{"compound": "GaAs", "space_group": "#216", "system": "substitutional S on the As site at the Ga core of the Lomer edge dislocation, Burgers vector 1/2⟨110⟩, line along ⟨110⟩, glide plane (001), core structure: 5/7 ring, one defect per 16.0 Å of line", "method": "r2SCAN", "remark": "this method missed its lab check in Si; includes the potential of a charged line, which depends on the cell; the crystal between the cell's cores is strongly sheared", "segregation energy to the dislocation with E_F at VBM + 0.24 eV, sign chosen so that positive means attraction [eV]": 1.07, "segregation energy to the dislocation with E_F at VBM + 0.37 eV, sign chosen so that positive means attraction [eV]": 1.07}
{"compound": "SiC", "space_group": "#186", "system": "Si vacancy at the Si-core 90° Shockley partial in the basal plane, 4H polytype, Burgers vector 1/3⟨1-100⟩, line along ⟨11-20⟩, glide plane (0001), core structure: glide set, with the double-period reconstruction, one defect per 12.3 Å of line", "method": "r2SCAN", "remark": "this method missed its lab check in Si; a neighbour fills the vacancy at the core or in the bulk", "segregation energy to the dislocation for charge state +1, sign chosen so that positive means attraction [eV]": 3.47, "segregation energy to the dislocation for charge state +2, sign chosen so that positive means attraction [eV]": 3.32, "segregation energy to the dislocation for charge state 0, sign chosen so that positive means attraction [eV]": 4.00, "segregation energy to the dislocation for charge state -1, sign chosen so that positive means attraction [eV]": 3.55, "segregation energy to the dislocation for charge state -2, sign chosen so that positive means attraction [eV]": 3.49}
{"compound": "Si", "space_group": "#227", "system": "Sb_Si at the 60° perfect dislocation, Burgers vector 1/2⟨110⟩, line along ⟨110⟩, glide plane (111), core structure: glide set, with a 5/7 ring and its core atoms paired along the line, one defect per 15.4 Å of line", "method": "HSE06 on r²SCAN geometries", "remark": "the same calculation in r2SCAN missed its lab check", "segregation energy to the dislocation for charge state +1, sign chosen so that positive means attraction [eV]": 0.47}
{"compound": "Mo", "space_group": "#229", "system": "In substituting for Mo at a ⟨100⟩ edge dislocation, Burgers vector ⟨100⟩, line along ⟨011⟩, glide plane (011), one defect per 8.9 Å of line", "method": "PBEsol", "remark": "the same calculation in r2SCAN missed its lab check in other metals", "E_b to the dislocation, positive if attractive [eV]": 1.46}
{"compound": "GaN", "space_group": "#186", "system": "B_Ga at a perfect a-type screw dislocation in the basal plane, Burgers vector 1/3⟨11-20⟩, line along ⟨11-20⟩, core structure: shuffle set, in the middle of a six-membered ring, one defect per 12.7 Å of line", "method": "HSE06 on r²SCAN geometries", "remark": "the same calculation in r2SCAN missed its lab check in Si", "segregation energy to the dislocation for charge state 0, sign chosen so that positive means attraction [eV]": 1.43}
{"compound": "Ge", "space_group": "#227", "system": "Si substituting for Ge at the 30° Shockley partial, Burgers vector 1/6⟨112⟩, line along ⟨110⟩, glide plane (111), core structure: glide set, with its core atoms paired along the line, one defect per 16.1 Å of line", "method": "HSE06 on r²SCAN geometries", "remark": "the same calculation in r2SCAN missed its lab check in Si; an electronic state is unsure", "segregation energy to the dislocation with E_F at VBM + 0.11 eV, sign chosen so that positive means attraction [eV]": 0.06, "segregation energy to the dislocation with E_F at VBM + 0.61 eV, sign chosen so that positive means attraction [eV]": 0.06}
{"compound": "W", "space_group": "#229", "system": "W-site Rh impurity at the screw dislocation (b = 1/2⟨111⟩), Burgers vector 1/2⟨111⟩, line along ⟨111⟩, one defect per 8.2 Å of line", "method": "RPBE on PBEsol geometries", "remark": "the same calculation in r2SCAN missed its lab check", "E_b to the dislocation, positive if attractive [eV]": 1.06}
{"compound": "Co", "space_group": "#194", "system": "B interstitial at the 1/3⟨11-20⟩(0001) edge dislocation, Burgers vector 1/3⟨11-20⟩, line along ⟨1-100⟩, glide plane (0001), one defect per 8.7 Å of line", "method": "RPBE", "remark": "the same calculation in r2SCAN missed its lab check in other metals", "E_b to the dislocation, positive if attractive [eV]": 0.72}